Calculated properties

Compound & Space group & System & Method & Remark & Result \\
\hline
TiN & Fm-3m & in uniaxial strain normal to (110), lateral lattice held & PBEsol & - & true tensile stress (at 1.2% tensile strain) 6.52 GPa; true tensile stress (at 3% tensile strain) 15.3 GPa; true tensile stress (at 6% tensile strain) 27.5 GPa \\
iridium (Ir) & #225 & [111] tensile test under a steady hydrostatic tensile preload of 2 GPa, otherwise free to deform, stress and strain zeroed after preloading & RPBE & past the first instability in r2SCAN & true tensile stress (at 22.5% tensile strain) 40.1 GPa \\
copper (Cu) & #225 & pulled along [100] under a steady isostatic pressure of 8 GPa, otherwise free to deform, stress and strain zeroed after pressurization & PBEsol & past the first instability in r2SCAN & true tensile stress (at 25% tensile strain) 31.4 GPa; true tensile stress (at 27.5% tensile strain) 33.3 GPa; true tensile stress (at 30% tensile strain) 34.8 GPa; true tensile stress (at 32.5% tensile strain) 36.0 GPa; true tensile stress (at 35% tensile strain) 36.8 GPa; true tensile stress (at 37.5% tensile strain) 37.3 GPa \\
carbon (C) & #227 & uniaxial deformation normal to the (100) planes, Poisson effect suppressed & PBEsol & past the first instability in r2SCAN & true tensile stress (at 33% tensile strain) 219.9 GPa; true tensile stress (at 36% tensile strain) 227.0 GPa; true tensile stress (at 39% tensile strain) 228.0 GPa; true tensile stress (at 42% tensile strain) 225.5 GPa; true tensile stress (at 45% tensile strain) 218.7 GPa \\
gold (Au) & #225 & under uniaxial tension along [111], all other stress components relaxed & RPBE & - & true tensile stress (at 1% tensile strain) 0.58 GPa; true tensile stress (at 2.5% tensile strain) 1.50 GPa; true tensile stress (at 5% tensile strain) 2.91 GPa \\
elemental ruthenium (Ru) & #194 & under uniaxial tension along [0001], all other stress components relaxed & RPBE & past the first instability in r2SCAN & true tensile stress (at 7.5% tensile strain) 31.8 GPa; true tensile stress (at 10% tensile strain) 38.8 GPa; true tensile stress (at 12.5% tensile strain) 43.8 GPa; true tensile stress (at 15% tensile strain) 46.3 GPa; true tensile stress (at 17.5% tensile strain) 46.8 GPa; true tensile stress (at 20% tensile strain) 46.3 GPa \\
tantalum(III) nitride (TaN) & #187 & WC prototype, tensile loading in the [2$\bar{1}$$\bar{1}$0] direction at fixed hydrostatic pressure P = 4 GPa, other stresses relaxed, stress and strain referenced to equilibrium at P & PBEsol & - & true tensile stress (at 15% tensile strain) 58.3 GPa; true tensile stress (at 17.5% tensile strain) 62.7 GPa; true tensile stress (at 20% tensile strain) 65.5 GPa; true tensile stress (at 22.5% tensile strain) 66.6 GPa; true tensile stress (at 25% tensile strain) 66.5 GPa; true tensile stress (at 26.2% tensile strain) 66.3 GPa \\
elemental silicon (Si) & #227 & under uniaxial tension along [110], all other stress components relaxed & PBEsol & - & true tensile stress (at 15% tensile strain) 15.6 GPa; true tensile stress (at 17.5% tensile strain) 16.5 GPa; true tensile stress (at 18.4% tensile strain) 16.5 GPa; true tensile stress (at 20% tensile strain) 16.4 GPa; true tensile stress (at 22.5% tensile strain) 15.7 GPa \\
aluminium nitride (AlN) & #186 & ordered alloy formed by replacing 1 out of every 8 N atoms with Sb, WZ structure, P3m1 Al$_8$N$_7$Sb cell, charge state q = 0, tension ∥ [0001], other σ$_{ij}$ = 0 & r2SCAN & - & true tensile stress (at 10% tensile strain) 22.2 GPa \\
germanium (Ge) & #227 & [100] tensile test under a steady hydrostatic tensile preload of 2 GPa, otherwise free to deform, stress and strain zeroed after preloading & RPBE & - & true tensile stress (at 15% tensile strain) 9.22 GPa; true tensile stress (at 17.5% tensile strain) 10.1 GPa; true tensile stress (at 20% tensile strain) 10.9 GPa; true tensile stress (at 22.5% tensile strain) 11.4 GPa; true tensile stress (at 25% tensile strain) 11.7 GPa; true tensile stress (at 27.5% tensile strain) 11.8 GPa \\
gallium mononitride (GaN) & #186 & wurtzite, [0001] tension under constant 2 GPa hydrostatic tensile stress, other stress components relaxed, stress and strain relative to the hydrostatic state & RPBE & - & true tensile stress (at 1% tensile strain) 3.01 GPa; true tensile stress (at 2.5% tensile strain) 7.41 GPa; true tensile stress (at 5% tensile strain) 14.0 GPa; true tensile stress (at 7.5% tensile strain) 19.5 GPa; true tensile stress (at 10% tensile strain) 23.1 GPa; true tensile stress (at 11.6% tensile strain) 23.7 GPa \\
CoSi2 & Fm-3m & fluorite-type structure, under a constant hydrostatic pressure of 8 GPa, in tension along [111], other stresses relaxed, stress and strain counted from the hydrostatic state & r2SCAN & - & true tensile stress (at 1% tensile strain) 2.70 GPa; true tensile stress (at 2.5% tensile strain) 6.55 GPa; true tensile stress (at 5% tensile strain) 11.8 GPa; true tensile stress (at 7.5% tensile strain) 14.9 GPa; true tensile stress (at 8.8% tensile strain) 15.7 GPa; true tensile stress (at 9.4% tensile strain) 15.8 GPa \\
indium metal (In) & #139 & body-centred tetragonal structure, in tension along [001], other stresses relaxed & r2SCAN & in r2SCAN the structure is unstable, or nearly so, even before it's strained & true tensile stress (at 15% tensile strain) 2.56 GPa; true tensile stress (at 17.5% tensile strain) 2.93 GPa; true tensile stress (at 20% tensile strain) 3.28 GPa; true tensile stress (at 22.5% tensile strain) 3.61 GPa; true tensile stress (at 25% tensile strain) 3.88 GPa; true tensile stress (at 27.5% tensile strain) 4.12 GPa \\
elemental tantalum (Ta) & #229 & under uniaxial tension along [111], all other stress components relaxed & PBEsol & past the first instability in r2SCAN & true tensile stress (at 22.5% tensile strain) 24.6 GPa; true tensile stress (at 25% tensile strain) 26.4 GPa; true tensile stress (at 27.5% tensile strain) 28.0 GPa; true tensile stress (at 30% tensile strain) 29.2 GPa; true tensile stress (at 32.5% tensile strain) 29.9 GPa; true tensile stress (at 35% tensile strain) 30.2 GPa \\
Mo & Im-3m & in tension along [111], other stresses relaxed & RPBE & past the first instability in r2SCAN & true tensile stress (at 22.5% tensile strain) 28.9 GPa; true tensile stress (at 25% tensile strain) 28.7 GPa; true tensile stress (at 27.5% tensile strain) 27.9 GPa \\
elemental rhodium (Rh) & #225 & under uniaxial tension along [100], all other stress components relaxed & r2SCAN & run without spin, though a magnetic state lies lower at the highest stress & true tensile stress (at 1% tensile strain) 3.27 GPa; true tensile stress (at 2.5% tensile strain) 7.99 GPa; true tensile stress (at 5% tensile strain) 15.2 GPa; true tensile stress (at 7.5% tensile strain) 21.5 GPa; true tensile stress (at 10% tensile strain) 26.7 GPa \\
ruthenium monosilicide (RuSi) & #221 & under uniaxial tension along [111], all other stress components relaxed & r2SCAN & past the first instability in r2SCAN & true tensile stress (at 25% tensile strain) 21.3 GPa; true tensile stress (at 27.5% tensile strain) 21.2 GPa; true tensile stress (at 30% tensile strain) 21.0 GPa; true tensile stress (at 32.5% tensile strain) 20.7 GPa \\
ruthenium monoaluminide (RuAl) & #221 & under uniaxial tension along [110], all other stress components relaxed & r2SCAN & run without spin, though a magnetic state lies lower at the highest stress & true tensile stress (at 15% tensile strain) 32.3 GPa \\
indium monophosphide (InP) & #216 & uniaxial deformation normal to the (110) planes, Poisson effect suppressed & PBEsol & - & true tensile stress (at 1.2% tensile strain) 1.37 GPa; true tensile stress (at 3% tensile strain) 3.28 GPa; true tensile stress (at 6% tensile strain) 6.07 GPa; true tensile stress (at 9% tensile strain) 8.38 GPa; true tensile stress (at 12% tensile strain) 10.2 GPa; true tensile stress (at 15% tensile strain) 11.6 GPa \\
GaAs & F-43m & under a constant hydrostatic pressure of 8 GPa, in tension along [111], other stresses relaxed, stress and strain counted from the hydrostatic state & r2SCAN & - & true tensile stress (at 25% tensile strain) 21.5 GPa \\